Simulation summary

1. gas-phase protolysis Ir(EtCp)(CO)2 + CH3OH → Ir(CH3O)(CO)2 + EtCpH, EtCpH: 1-ethylcyclopentadiene: transition-state theory with Eckart tunneling on ωB97M-V//ωB97X-D3(BJ) (remark: this method missed its lab check on rates; part of the path wasn't followed, so the barrier may be higher) common logarithm of the high-pressure limiting rate coefficient in cm³ molecule⁻¹ s⁻¹ at 100 °C -31.8, common logarithm of the high-pressure limiting rate coefficient in cm³ molecule⁻¹ s⁻¹ at 200 °C -26.9, common logarithm of the high-pressure limiting rate coefficient in cm³ molecule⁻¹ s⁻¹ at 300 °C -24.3, common logarithm of the high-pressure limiting rate coefficient in cm³ molecule⁻¹ s⁻¹ at 400 °C -22.8
2. Co on a Ni site at the Σ5 (210)[001] symmetric tilt grain boundary of CaF2-type NiSi2, one solute atom per 1.30 nm²: DFT-r2SCAN (remark: not checked against measurements; the cut leaves faces that lie above the crystal's plain ones) solute-induced change in the work of separation per solute atom in the Rice-Wang model, lowest-energy site on either fracture surface (negative = embrittling) 0.45 eV, W_sep(segregated) − W_sep(clean), solute at the lowest-energy site on either fracture surface 0.06 J/m^2, segregation energy at the free surface for the solute in its preferred site on either fracture surface, zero at a substitutional site in bulk NiSi2 (negative = segregates) 0.55 eV
3. wet-etch step in which aqueous Cl⁻ breaks the W-O bond of the WO3 cluster model WO2(OH)-OWO2OH, 3 further explicit waters, etchant at 1 mol/L, a path on which the metal first binds the new group: ωB97M-V/SMD//B3LYP-D4 (remark: this method missed its lab check; no saddle was found, so a constrained structure stands in for it; includes the metal's uptake of water; the metal may hold too few waters; forms with a further bridge, which can be much lower, were left out) ΔE_elec of the W–O bond-breaking transition state TS2 vs. separated reactants -79.2 kJ/mol
4. the aqueous reaction H2O + Hf(OH)(OSiH3)3 → SiH3(OH) + Hf(OH)2(OSiH3)2, undissociated molecules at 1 mol/L in pure water, no explicit solvent: DLPNO-CCSD(T)/CBS//B3LYP-D4 plus ωB97M-V/SMD solvation (remark: checked against only a few measurements) Gibbs free energy change for the reaction at 25 °C 17.8 kJ/mol
5. β-gallium oxide, technetium substitutional on gallium, charge +2, spin 1, on the Ga site with 6 O at a mean 2.00 Å, about C1 symmetry: DFT-HSE06 total gallium spin population 0.05 electrons, total oxygen spin population 0.35 electrons, total technetium spin population 1.59 electrons
6. excess oxygen atom in a-TiB2, mean over cells, most stable site half filled in equilibrium with ideal triplet O2 gas: PBEsol on rescaled r²SCAN geometries (remark: not checked against measurements; the glass itself settled at a site, which makes this unsure; a most stable site has a host atom moved to another place, and a lower one may have been missed; a learned potential made the glass) gas pressure at 25 °C as log₁₀(p/bar) -114.2, gas pressure at 100 °C as log₁₀(p/bar) -89.3, gas pressure at 400 °C as log₁₀(p/bar) -45.2
7. cubic gallium arsenide, defect pair of a silicon substitutional on gallium and a magnesium substitutional on gallium, charge 0, Cs symmetry, local vibrational mode: the 4th highest of 6: DFT-r2SCAN Δω_harm (²⁴Mg → ²⁶Mg at the defect Mg) -9.9 cm⁻¹
8. zinc-blende Si0.5Ge0.5 in F-43m, cadmium substitutional on silicon, an ordered alloy, charge -1, spin 1/2, about Cs symmetry, nucleus: Ge with 4 Si at 2.39 to 2.40 Å, 3.79 Å from the atom with the most spin: DD-PBE0 on HSE06 geometries (remark: sensitive to the k-mesh) atomic spin population (Voronoi partitioning) 0.028 electrons
9. bare (1-102)-oriented α-Al2O3 substrate, ordered monolayer of the sulfonic acid C10H5F17O3S (R-SO3H → RSO3* + H*, R = 1H,1H,2H,2H-perfluorodecyl, H* on a surface anion), 2.74 molecules per nm², 2 per cell: rev-vdW-DF2 (remark: this kind of calculation missed its lab check; such changes were mostly too negative) work function change upon coating (vacuum level shift, no band bending) 0.19 eV
10. amorphous Ga-Zn-O with Ga:Zn = 5:1, O atom (bonded to 3 Ga; 2.60 Å from the defect) at interstitial H (charge -1; as a hydroxyl; nearest metals Ga at 2.4 Å, Ga at 2.5 Å, Ga at 2.8 Å, Ga at 3.0 Å and Ga at 3.2 Å): HSE06 on r²SCAN geometries (remark: such values missed their lab check; a learned potential made the glass; metals trap two of the electrons; includes a lasting rearrangement of the glass) ¹⁷O quadrupolar coupling constant C_Q 4.97 MHz
11. Al2O3 layer on the 4H-SiC(0001) surface, Si atom (bonded to 1 H at 1.79 Å and 4 C at 1.90 to 1.95 Å; bonded to the added H; 5.8 Å into the 4H-SiC from the interface at the Si face (0001) of 4H-SiC) at interstitial H (charge -1; 5.2 Å into the 4H-SiC from the interface at the Si face (0001) of 4H-SiC) in a stack: DFT-HSE06 (remark: one small model of the interface) ground-state Si partial charge from intrinsic atomic orbitals 1.06 e
12. rutile germanium dioxide in P4_2/mnm, arsenic substitutional on germanium, charge 0, spin 1/2, about D2h symmetry, nucleus: O with 2 Ge at 1.87 to 1.91 Å and 1 As at 1.93 Å, 1.93 Å from the atom with the most spin, mean of 4 alike: r²SCAN on HSE06 geometries (remark: this charge is never the stable one; in a test radical the isotropic part was over 25% off the all-electron value) isotropic ¹⁷O hyperfine constant A_iso -108 MHz, ¹⁷O dipolar hyperfine coupling T (A∥ = a_iso + 2T) -14.3 MHz
13. an O vacancy near the interface of amorphous ZrO2 on amorphous Al2O3, 5.4 Å into the amorphous ZrO2 from interface 1, total charge 0, reaction: the O vacancy + H2 → 2 H on its cations: DFT-r2SCAN (remark: one path at one site in one model; the H2 is bound to the site; not checked against measurements) final-state energy relative to the isolated neutral site and gas-phase H2 -1.54 eV
14. acetylacetone (enol) adsorbed on β-Si3N4(0001) with 6.0 Si-H and 6.0 NH per nm², coverage 0.67 per nm², intact: RPBE-D3//r²SCAN+rVV10 (remark: not checked against measurements) adsorption energy E_ads (negative = exothermic) -0.57 eV
15. hydroxylated monoclinic-phase HfO2(001) at 7.6 bridging OH per nm², reaction O-AlMe(OiPr)* + H2O → O-Al(OH)(OiPr)* + CH4 (co-reactant's ligand exchange; following O-H* + AlMe2(OiPr) → O-AlMe(OiPr)* + CH4; the grafted Al is bonded to two O and one OH of the surface), 1.06 nm² cell: HSE06-D3(BJ)//r²SCAN+rVV10 (remark: r2SCAN+rVV10 missed its lab check on barriers; the barrier may be largely the molecule's release from another site) reaction barrier with respect to the adsorbed initial state 1.18 eV, saddle-point energy relative to the reactant asymptote 0.16 eV, transition-state energy relative to the adsorbed products 1.95 eV
16. oxidative attack of Br2 on the Al–As bond of the Al(OH)2(H2O)–AsH2 cluster model of AlAs in water, 3 further explicit waters, etchant at 1 mol/L, multistep oxidation: LC-ωPBE-D3(BJ)/SMD//B3LYP-D4 (remark: this method missed its lab check; no saddle was found, so a constrained structure stands in for it; in ωB97M-V/SMD it lies below a neighboring minimum, so is no barrier from that side; includes the metal's uptake of water; the metal may hold too few waters) first transition-state Gibbs energy relative to separated reactants for As–Br formation and Br–Br dissociation at 25 °C -2.8 kJ/mol, G_rel(TS2) at 25 °C (As–O bond making, isolated reactants = 0) -215.3 kJ/mol
17. niobium carbide (NbC) in Fm-3m, solute Pt atoms, rich limits set by the pure elements or spontaneous vacancies, ignoring other compounds: DFT-r2SCAN (remark: not checked against measurements; this route is in doubt) equilibrium interstitial diffusion activation energy Q in the Nb-rich limit, measured from its lowest-energy site 7.00 eV, equilibrium interstitial diffusion activation energy Q in the C-rich limit, measured from its lowest-energy site 6.94 eV
18. loss of N(CH3)2 from cyclopentadienyl Al(N(CH3)2)2(Cp)* to give Al(N(CH3)2)(Cp)* and N(CH3)2* on the Al termination of NiAl(100): r²SCAN+rVV10//rev-vdW-DF2 (remark: this method puts whole depositions too far uphill; an adsorbate's ring lies on the surface, and has nearly left its metal) reaction energy E_rxn, non-interacting separate adsorbates -0.11 eV
19. α-cristobalite SiO2(101) with 4.9 single silanols per nm², reaction O-H* + SiH3Me → O-SiH2Me* + H2 (first ligand exchange), 1.63 nm² cell: r²SCAN+rVV10 (remark: this method missed its lab check on barriers) reaction barrier with respect to the adsorbed initial state 1.61 eV, saddle-point energy relative to the reactant asymptote 1.29 eV, transition-state energy relative to the adsorbed products 2.29 eV, overall kinetic barrier (largest E_later − E_earlier over all pairs of states, counting desorption) 1.61 eV
20. zincite (zinc oxide), carbon substitutional on oxygen, net spin 0 μB at charge +6 and 1 μB at charge +5, in a metastable form at charge +6: DFT-r2SCAN (remark: one charge is never the lowest (negative U); an unsure charge correction; one charge would lose its carrier to a band; from an extrapolated curve; such values missed their lab check) E_rel (q = +5, from the q = +6 geometry) 1.00 eV
21. monoclinic zirconia in P2_1/c, carbon substitutional on oxygen, on the O site with 3 Zr neighbours at a mean 2.09 Å, net spin 1 μB at charge +3 and 2 μB at charge +2: DD-r²SCAN (remark: it has rearranged away from the named sites; one charge is never the lowest (negative U); the spin is unsure; one vibration describes it poorly; from an extrapolated curve; such values missed their lab check) Huang–Rhys factor in charge state +2, starting from the geometry of charge state +3 110
22. Si diffusion along the (21-31) twin boundary in hcp Ru: DFT-PBEsol (remark: the same calculation in r2SCAN missed its lab check) segregation energy from the Ru lattice interior, most stable bulk site as reference (negative = stable segregation) -1.16 eV
23. O vacancy in the vicinity of the a-SiO2/a-Y2O3 interface, 4.3 Å into the amorphous Y2O3 from interface 1, at a site bonded to 3 Y, Fermi level at the VBM of amorphous Y2O3, against O2 molecules: HISS (remark: one site in one model; a lower structure may be missing; not checked against measurements) E_f (q = +2) -2.49 eV
24. a single Au adatom at a close-packed step of Au(100): DFT-PBEsol (remark: the same calculation in r2SCAN+rVV10 missed its lab check on barriers) terrace hopping barrier, upper terrace 0.707 eV, activation energy for adatom hopping along the foot of the step 0.477 eV, step-edge crossing barrier for a downward hop, referenced to the adatom at the upper edge 0.818 eV, additional step-edge barrier for hopping down, taken as descent saddle energy minus terrace saddle energy 0.083 eV, step-edge exchange barrier for downward transport, referenced to the adatom at the upper edge 0.618 eV, Ehrlich-Schwoebel (ES) barrier, exchange mechanism, as descent saddle minus terrace saddle -0.118 eV